DFT results

PET-MAD-S 1.6 (machine-learned potential) predicts that Cd1 Mg1 S1 Te1 in R3m (biaxially strained by +2% in the (10-10) plane) has a V/N of 29.4 Å^3/atom.
SevenNet-l3i5 (machine-learned potential) predicts that Se1 Te3 Zn4 in P3m1 has a lowest zone-centre optic mode frequency (negative when imaginary) of 33.04 cm-1.
LDA predicts that Mo1 O9 Te2 in P4/mmm has a V/N of 13.4 Å^3/atom.
r²SCAN predicts that C1 Si4 in Cm (biaxially strained by -0.5% in the (0001) plane) has a d_max from C to its first coordination shell of 2.106 Å.
PBE predicts that Sr2MnMoO6 in Fm-3m (at 4.5 GPa) (remark: doubtful) has a magnetization M of 0.12 μ_B/atom.
r²SCAN+rVV10 predicts that γ-Y2Si2O7 has a theoretical smallest valence-to-conduction band gap at the same k-point of 5.613 eV.
LDA predicts that NaLaZr2O6 in Pmma (Pmma order with 67% unlike pairs) (remark: doubtful: it includes the strain energy of another functional's geometry) has a total energy with respect to the Imm2-ordered phase of -11.42 meV atom⁻¹.
CHGNet 0.3.0 (machine-learned potential) gives Co3 Ni3 Pt2 in P-4m2 (biaxially strained by -2% in the (001) plane) an E_strain of 4.153 meV atom⁻¹ and a ⟨σ∥⟩ (tension positive) of -2.770 GPa.
revPBE gives Ge1 Ir4 Si1 in P-6m2 (under an applied pressure of 6 GPa) a DOS near EF (about ±0.2 eV) of 0.474 states/eV per atom.
HSE06@PBE predicts that KLiAgI3 in Pmm2 has a theoretical E_gap of 3.64 eV.
PW91 predicts that Ir1 Ru1 in P4/mmm has a V/N of 14.1 Å^3/atom.
PBE predicts that Ga1 K2 Li3 O4 in P21/c (biaxially strained by +0.8% in the (001) plane) has a theoretical E_gap of 3.39 eV.
GFN1-xTB (tight binding) gives Ga2 In1 P3 in Imm2 (biaxially strained by -2% in the (001) plane) a V/N of 22.9 Å^3/atom.
PBEsol predicts that a sheet of Zr2P2ClBr (+1% biaxial strain in its plane) (remark: doubtful: the gap is so narrow that the bands may be inverted) has a hole effective mass mh* harmonically averaged over directions of 0.424 m_0.
MACE-MPA-0 (machine-learned potential) gives LiLaAu4Ge4 in P4mm a lowest zone-centre optic mode frequency (negative when imaginary) of 14.59 cm-1.
rev-vdW-DF2 predicts that Hf2 S1 Se3 in P3m1 (biaxially strained by -2% in the (0001) plane) has a V/N of 23.7 Å^3/atom.
PBEsol predicts that ScNbO4 in Cmmm has a calculated density of 4.745 g cm⁻³, a mean nearest-neighbour (NN) spacing of 1.992 Å, a lattice constant a of 6.647 Å, a unit-cell parameter b of 6.833 Å, a lattice parameter c of 3.110 Å and a mean Sc-site bond distance (CN = 6) of 2.096 Å.
HSE06 predicts that Ca1 O6 Sr1 Ti1 Zr1 in F-43m has a theoretical smallest valence-to-conduction band gap at the same k-point of 4.001 eV.
MEAM (force field) predicts that Fe2 Mn1 Ni9 in P-3m1 (biaxially strained by +1.5% in the (0001) plane) has a V/N of 11.5 Å^3/atom.
PET-OMat-S (machine-learned potential) gives Al1 Ga1 N1 P1 in R3m (under an applied pressure of 5 GPa) a V/N of 14.8 Å^3/atom.
PBEsol gives Al1 Mn1 Pb1 in P4/nmm (in the MnAlGe lattice) a magnetization M of 0.52 μ_B/atom.
PBE predicts that LiFeSnO4 in I-4m2 has a maximum atom-resolved spin moment of 3.754 μ_B.
PBE gives HfGeO4 in Pmmn (remark: doubtful) an electron band mass of 0.36 m_0.
PBEsol predicts that Mn1 O3 Zr1 in R3c (remark: not the ground state; doubtful) has a hole effective mass mh* harmonically averaged over directions of 2.610 m_0.